DFT results

Q: What does r2SCAN give for Hf2ZrCu4Si4 (space group Immm)?
A: The states at the Fermi level is 0.40 per eV per atom.

Task: estimate the r2SCAN result for Sc10Al3Sb3 (space group P-62m).
Answer: states at the Fermi level 0.66 per eV per atom

Q: What does r2SCAN give for WRhPd (space group Cmcm)?
A: The states at the Fermi level is 0.59 per eV per atom.

Q: What does r²SCAN+rVV10 give for NiRhBi6 (space group C2/m)?
A: The states at the Fermi level is 0.41 per eV per atom.

Task: estimate the r2SCAN result for Sc2IrGa (space group P4/mmm).
Answer: states at the Fermi level 0.40 per eV per atom

Task: estimate the r2SCAN result for Sc3Zr3PdTe2 (space group P-62m).
Answer: states at the Fermi level 0.70 per eV per atom

Task: estimate the r2SCAN result for Mg14MnZn (space group Amm2).
Answer: states at the Fermi level 0.37 per eV per atom

Q: What does r2SCAN give for Sc4Se2S (space group Cmmm)?
A: The states at the Fermi level is 0.47 per eV per atom.

Task: estimate the r2SCAN result for CaIr4B4 (space group P42/nmc).
Answer: states at the Fermi level 0.37 per eV per atom

Q: What does r2SCAN give for PdAg6Au12 (space group R-3)?
A: The states at the Fermi level is 0.28 per eV per atom.

Q: What does r2SCAN give for MnFeB3 (space group Cmcm)?
A: The states at the Fermi level is 0.25 per eV per atom.

Task: estimate the r2SCAN result for LaRhAl (space group P-62m).
Answer: states at the Fermi level 0.84 per eV per atom

Q: What does r2SCAN give for La5Ge3S (space group P63/mcm)?
A: The states at the Fermi level is 0.52 per eV per atom.

Q: What does r2SCAN give for Nb10Ge6C (space group P-31m)?
A: The states at the Fermi level is 0.54 per eV per atom.

Q: What does r2SCAN give for V2CrIrN (space group P4/mmm)?
A: The states at the Fermi level is 0.61 per eV per atom.

Task: estimate the r2SCAN result for Zn17Al2 (space group R-3m).
Answer: states at the Fermi level 0.32 per eV per atom

Q: What does r2SCAN give for Ti3CSbN (space group P-3m1)?
A: The states at the Fermi level is 0.54 per eV per atom.

Q: What does r2SCAN give for Sc2Co5InB2 (space group P4/mbm)?
A: The states at the Fermi level is 0.31 per eV per atom.

Task: estimate the r2SCAN result for Ru2Zn3 (space group P4132).
Answer: states at the Fermi level 0.39 per eV per atom

Task: estimate the r²SCAN+rVV10 result for Sr2GaBiSb (space group Pmmn).
Answer: states at the Fermi level 0.35 per eV per atom

Task: estimate the r2SCAN result for Y4Ru3Ga (space group P4/mmm).
Answer: states at the Fermi level 0.57 per eV per atom

Task: estimate the r2SCAN result for LaCu2In5 (space group Immm).
Answer: states at the Fermi level 0.29 per eV per atom

Task: estimate the r2SCAN result for Sc6AgGa2 (space group P42/mnm).
Answer: states at the Fermi level 0.82 per eV per atom

Task: estimate the r2SCAN result for Ti3WC4 (space group R-3m).
Answer: states at the Fermi level 0.23 per eV per atom

Q: What does r2SCAN give for Pd4Pt4Sb (space group I4/mmm)?
A: The states at the Fermi level is 0.90 per eV per atom.

Q: What does r2SCAN give for Ba2RhPt3Sn4 (space group P-4m2)?
A: The states at the Fermi level is 0.54 per eV per atom.

Task: estimate the r2SCAN result for Ca2Ag2Ga (space group Immm).
Answer: states at the Fermi level 0.40 per eV per atom

Q: What does r2SCAN give for YV4Fe8 (space group I4/mmm)?
A: The states at the Fermi level is 0.54 per eV per atom.

Q: What does r2SCAN give for ThRuSi3 (space group I4mm)?
A: The states at the Fermi level is 0.32 per eV per atom.

Task: estimate the r2SCAN result for TiNbFe4 (space group F-43m).
Answer: states at the Fermi level 0.82 per eV per atom

Q: What does r2SCAN give for Ba6PdPt2Au (space group R3)?
A: The states at the Fermi level is 0.65 per eV per atom.

Task: estimate the r2SCAN result for Co2NiPd6 (space group C2/m).
Answer: states at the Fermi level 0.75 per eV per atom